First-principles data

Q: What does B2GP-PLYP-D3(BJ)//ωB97X-D3(BJ) give for the gas-phase ion-pair formation e⁻ + ScPhCl2 → ScCl2⁺ + Ph⁻ + e⁻ (remark: not checked against measurements)?
A: The thermochemical threshold at 0 K is 9.65 eV.

Q: What does CCSD(T)//ωB97X-D3(BJ) give for the gas-phase electron-impact dissociative ionization e + Sn(GeH$_{3}$)Cl$_{3}$ → SnCl$_{3}$⁺ + GeH$_{3}$ + 2e (remark: not checked against measurements)?
A: The thermochemical threshold at 0 K is 11.35 eV.

Q: What does r2SCAN-D4//ωB97X-D3(BJ) give for the gas-phase dissociative ionization e⁻ + MoCl2(NCMe)2 → MoCl(NCMe)2 + Cl⁺ + 2 e⁻ (NCMe: acetonitrile) (remark: not checked against measurements)?
A: The thermochemical threshold at 0 K is 15.79 eV.

Task: estimate the r2SCAN-D4//ωB97X-D3(BJ) result for the gas-phase dissociative electron attachment e⁻ + VO(OEt)3 → V(OEt)3⁻ + O (remark: not checked against measurements).
Answer: thermochemical threshold at 0 K 6.19 eV

Task: estimate the PBE0-D3(BJ)//ωB97X-D3(BJ) result for the gas-phase dissociative electron attachment e⁻ + SbCl2(OiPr) → SbCl(OiPr)⁻ + Cl (remark: not checked against measurements).
Answer: thermochemical threshold at 0 K 2.08 eV

Task: estimate the B2GP-PLYP-D3(BJ)//ωB97X-D3(BJ) result for the gas-phase dissociative ionization e⁻ + CoCp(CO)(py) → CoCp(CO)⁺ + pyridine + 2 e⁻ (py: pyridine) (remark: not checked against measurements; a ground state's spin is unsure; spin-contaminated).
Answer: thermochemical threshold at 0 K 7.70 eV

Q: What does CCSD(T)//ωB97X-D3(BJ) give for the gas-phase dissociative electron attachment e⁻ + AgCl(PMe3) → Ag(PMe3) + Cl⁻ (remark: not checked against measurements)?
A: The thermochemical threshold at 0 K is 1.01 eV.

Q: What does PBE0-D3(BJ)//ωB97X-D3(BJ) give for the gas-phase ion-pair formation e⁻ + Ir(NMe2)2 → Ir(NMe2)⁻ + NMe2⁺ (rearranged) + e⁻ (remark: not checked against measurements)?
A: The thermochemical threshold at 0 K is 8.41 eV.